First-principles data

Compound  Space group  System  Method  Work function [eV]
tetragonal Hf<sub>2</sub>Si  I4/mcm  (332) facet  DFT-r2SCAN  4.08
monoclinic Nb<sub>4</sub>Ru  C2/m  (111) facet  DFT-r2SCAN  4.49
orthorhombic CaPdIn<sub>2</sub>  Cmcm  (010) facet  DFT-r2SCAN  3.04
monoclinic Hf<sub>3</sub>C<sub>2</sub>O  C2/m  (310) facet  r2SCAN+rVV10  2.62
tetragonal CaAg<sub>6</sub>Ge<sub>2</sub>  P4/mmm  (112) facet  r2SCAN+rVV10  4.33
hexagonal SrTl<sub>2</sub>  P6<sub>3</sub>/mmc  (10-12) facet  r2SCAN+rVV10  3.11
Cu5Ag2  I4/mmm  (001) surface  DFT-r2SCAN  4.26
triclinic Fe<sub>13</sub>Si<sub>2</sub>  P-1  (1-10) facet  DFT-r2SCAN  4.10